{"compound": "gas-phase electron-impact dissociative ionization TaClBr4 + e⁻ → Br⁺ + TaClBr3 + 2e⁻", "method": "CCSD(T)//ωB97X-D3(BJ)", "remark": "not checked against measurements", "thermodynamic threshold (T = 0 K) [eV]": 14.50}
{"compound": "VCl3 + rearranged NiPr2⁺ + 2e⁻ channel in the electron ionization of gas-phase VCl3(NiPr2)", "method": "ωB97M-V//ωB97X-D3(BJ)", "remark": "not checked against measurements", "thermodynamic threshold (T = 0 K) [eV]": 7.23}
{"compound": "gas-phase dissociative electron attachment e⁻ + SnHEt3 → SnHEt2 + C2H5⁻", "method": "CCSD(T)//ωB97X-D3(BJ)", "remark": "not checked against measurements", "thermodynamic threshold (T = 0 K) [eV]": 3.03}
{"compound": "gas-phase ion-pair formation e⁻ + Se(NMe2)2 → Se(NMe2)⁻ + NMe2⁺ (rearranged) + e⁻", "method": "r2SCAN-D4//ωB97X-D3(BJ)", "remark": "not checked against measurements", "thermodynamic threshold (T = 0 K) [eV]": 6.20}
{"compound": "gas-phase dissociative ionization e⁻ + CrO2(OiPr)2 → CrO(OiPr)2⁺ + O + 2 e⁻", "method": "r2SCAN-D4//ωB97X-D3(BJ)", "remark": "not checked against measurements; the double hybrid and the other functionals disagree", "thermodynamic threshold (T = 0 K) [eV]": 12.82}
{"compound": "the gas-phase dissociative ionization e⁻ + LaCl2(OEt) → LaCl2⁺ + OEt + 2 e⁻", "method": "r2SCAN-D4//ωB97X-D3(BJ)", "remark": "not checked against measurements; a structure keeps a stray imaginary mode", "thermodynamic threshold (T = 0 K) [eV]": 10.65}
{"compound": "gas-phase dissociative ionization e⁻ + Pd(OH)(dmap) → Pd(OH) + dmap⁺ (rearranged) + 2 e⁻", "system": "dmap: 1-dimethylamino-2-propoxo", "method": "ωB97M-V//ωB97X-D3(BJ)", "remark": "not checked against measurements", "thermodynamic threshold (T = 0 K) [eV]": 7.27}
{"compound": "gas-phase dissociative ionization e⁻ + LaEt3 → LaEt2⁺ + C2H5 + 2 e⁻", "method": "CCSD(T)//ωB97X-D3(BJ)", "remark": "not checked against measurements", "thermodynamic threshold (T = 0 K) [eV]": 7.35}
{"compound": "the gas-phase ion-pair formation e⁻ + NbPhCl4 → NbPhCl3⁺ + Cl⁻ + e⁻", "method": "ωB97M-V//ωB97X-D3(BJ)", "remark": "not checked against measurements", "thermodynamic threshold (T = 0 K) [eV]": 6.61}
{"compound": "the gas-phase ion-pair formation e⁻ + La(OAc)3 → La(OAc)2⁺ + OAc⁻ + e⁻", "method": "r2SCAN-D4//ωB97X-D3(BJ)", "remark": "not checked against measurements", "thermodynamic threshold (T = 0 K) [eV]": 7.57}
{"compound": "gas-phase dissociative ionization e⁻ + GaCl3(OMe2) → GaCl2(OMe2)⁺ + Cl + 2 e⁻", "method": "CCSD(T)//ωB97X-D3(BJ)", "remark": "not checked against measurements", "thermodynamic threshold (T = 0 K) [eV]": 11.00}
{"compound": "the gas-phase dissociative electron attachment e⁻ + VH(vinyl)3 → VH(vinyl)2⁻ (rearranged) + C2H3", "method": "PBE0-D3(BJ)//ωB97X-D3(BJ)", "remark": "not checked against measurements", "thermodynamic threshold (T = 0 K) [eV]": 1.03}